Simulation summary

Q: What does DFT (r2SCAN) give for BaSr4N2Te2 (C2/m)?
A: The calculated band gap is 1.05 eV.

Q: What does DFT (r2SCAN) give for Al2B4AsP3Sb2 (Cm)?
A: The hole mass (harmonic mean over directions) is 0.271 m_e, the highest zone-centre vibration of the computed cell is 698.3 cm⁻¹ and the energy of mixing from AlB2P2Sb and AlB2As2Sb in the P3m1 structure is -23.70 meV/atom.

Q: What does DFT (r2SCAN) give for Si5C (I-4m2) ((001) in-plane biaxial strain of +1.5%)?
A: The density of states within about 0.2 eV of the Fermi level is 0.027 states/eV per atom, the energy relative to the unstrained cell is 4.964 meV/atom and the mean in-plane stress, positive in tension is 3.182 GPa.

Task: estimate the hybrid DFT (HSE06) result for PrAuPb (P6_3mc).
Answer: magnetic moment 0.68 μB per atom

Q: What does DFT-PBEsol give for B2NP (P-4m2)?
A: The elastic constant C33 is 504.8 GPa, the elastic constant C44 is 248.3 GPa, the Poisson's ratio (Hill average) is 0.146, the Vickers hardness (empirical estimate) is 32.40 GPa, the longitudinal speed of sound in a polycrystal is 12.69 km/s and the transverse speed of sound in a polycrystal is 8.173 km/s.

Task: estimate the GW (G₀W₀@r²SCAN) result for Ba2Ca2Ag4AsP3 (Cm).
Answer: calculated band gap 0.33 eV

Task: estimate the DFT (r2SCAN) result for Pd3MgCu2 (P-3m1).
Answer: density 9.166 g/cm³, mean distance to the nearest neighbour 2.627 Å, lattice constant a 2.807 Å, lattice constant c 12.49 Å and mean distance from the Mg site to its 12 nearest neighbours 2.741 Å

Q: What does r²SCAN+D3(BJ) give for Cd4Al2PNO4 (Cm)?
A: The electron effective mass is 0.18 electron masses.

Task: estimate the DFT-PBEsol result for Ga6N2P3As (P3m1) (remark: without LO-TO splitting).
Answer: highest zone-center phonon 604 cm⁻¹

Task: estimate the DFT (r2SCAN) result for WRh (P4/nmm) (using the WAg cell parameters).
Answer: calculated band gap 0.00 eV
Experiment gives unstrained WRh (phase not stated) a band gap of 0 eV (a metal, no gap).

Q: What does DFT (LDA) give for NiPSe (Pmn2_1)?
A: The density of states within about 0.2 eV of the Fermi level is 0.528 states/eV per atom.

Task: estimate the hybrid DFT (HSE06) result for LiSn2I5 (C2).
Answer: formation energy -0.78 eV per atom

Q: What does DFT (r2SCAN) give for AlB3P2Sb2 (Cmm2) (under 3 GPa pressure)?
A: The calculated band gap is 0.00 eV.

Task: estimate the rSCAN result for Mg3ZnO4 (R-3m).
Answer: calculated band gap 4.11 eV

Q: What does DFT (r2SCAN) give for InGa3N3As (Cm)?
A: The density of states within about 0.2 eV of the Fermi level is 0.043 states/eV per atom.

Q: What does DFT-PBEsol give for Ag2Au3Sn (P1)?
A: The formation energy is -0.09 eV per atom.